DFT results

compound, symmetry, system, theory, remark, result
Fe2RhBO6, Pnma, -, r2SCAN+U, -, shear modulus 99 GPa; Young's modulus 256 GPa
orthorhombic TiCrCo2Si2, No. 31, -, DFT-PBEsol, -, largest atomic moment 1.74 μB; magnetisation 0.00 T; size of the spin polarisation at Fermi level 0.00 %; lead of parallel spins over the best other order -34 meV per magnetic atom
Ba3O2Te, Cmcm, (010) surface, DFT-r2SCAN, "on (010), next to Ba and O", barrier to splitting adsorbed H2 in r2SCAN 0.28 eV; barrier to splitting gaseous H2 in r2SCAN 0.19 eV; transition-state energy for splitting H2 in r2SCAN 0.19 eV
tetragonal MgHgSi2P4, No. 82, -, DFT-r2SCAN, -, shear modulus 41 GPa; Young's modulus 106 GPa
monoclinic Ta12MoO33, No. 5, -, DFT-HSE06, -, calculated least direct gap 4.17 eV; calculated band gap with spin-orbit coupling 3.80 eV; density 7.32 g/cm³; energy above competing phases -19 meV/atom
tetragonal RbSr5Cr8P8, No. 123, -, r2SCAN+rVV10, -, magnetic moment 0.00 μB per atom
GeSi7, Pmma, -, DFT-r2SCAN, -, shear modulus 67 GPa; Young's modulus 163 GPa
cubic ReMn3Co8Ge4, No. 221, -, DFT-r2SCAN, -, largest atomic moment 3.35 μB; magnetisation 1.23 T; size of the spin polarisation at Fermi level 100 %; lead of parallel spins over the best other order 112 meV per magnetic atom
NiGe(OH)6, P21, -, r2SCAN+U, -, shear modulus 23 GPa; Young's modulus 61 GPa
TlCa2Mo2ReO12, C2/c, -, DFT-r2SCAN, -, bulk modulus 51 GPa
orthorhombic CdBe3Se4, No. 31, arsenic substituting for selenium (AsSe), "r2SCAN+rVV10, against HSE06's band edges", -, "defect's acceptor level, above the valence-band top 1.18 eV; defect's deepest level, from the nearer band edge 1.18 eV; peak energy of the acceptor's emission 2.07 eV; defect's classical barrier to capture 3.20 eV"
PbAl4O8, C2/m, interstitial Cu, DFT-r2SCAN, -, binding energy of one added Cu atom 0.26 eV; volume that one added Cu atom takes up 13.6 Å³; change of the cell's net moment with one Cu atom added 1 μB
hexagonal thallium(I) phosphate (Tl3PO4), No. 173, (21-30) face, r2SCAN+rVV10, -, surface energy 0.32 J/m²
orthorhombic Sc3BiAs, No. 62, -, DFT-r2SCAN, -, volume 23.1 Å³ per atom
tetragonal ordered Ca2Sb0.5As0.5, No. 107, -, DFT-HSE06, -, calculated least direct gap 0.77 eV; calculated band gap with spin-orbit coupling 0.60 eV
monoclinic MgZrS3, No. 12, -, r2SCAN+rVV10, -, density 3.30 g/cm³; energy above competing phases 52 meV/atom; cohesive energy 5.10 eV/atom
MnNb35N18, P1, -, DFT-r2SCAN, -, largest atomic moment 3.42 μB; magnetisation 0.00 T; size of the spin polarisation at Fermi level 0.00 %; lead of parallel spins over the best other order -10 meV per magnetic atom
tetragonal MnTi2O6, No. 136, -, r2SCAN+U, -, bulk modulus 236 GPa
cubic Co2ZrIn(331) slab, No. 225, -, DFT-r2SCAN, -, surface energy 2.15 J/m²
cubic Hf3VC3N, No. 214, -, DFT-r2SCAN, -, density 11.47 g/cm³; energy above competing phases 93 meV/atom; cohesive energy 7.59 eV/atom; states at Fermi level 0.25 per eV per atom
Y8Co4PdSi4H3I7, Cm, -, DFT-r2SCAN, -, density 5.03 g/cm³; cohesive energy 4.26 eV/atom; states at Fermi level 0.236 per eV per atom
CuSeO4, P-1, -, r2SCAN+U+rVV10, -, calculated band gap 2.46 eV
tetragonal Nb6Ni16Ge3As4, No. 139, -, DFT-r2SCAN, -, shear modulus 81 GPa; Young's modulus 217 GPa
hexagonal Ti4TaO2, No. 194, -, DFT-r2SCAN, -, magnetic moment 0.00 μB per atom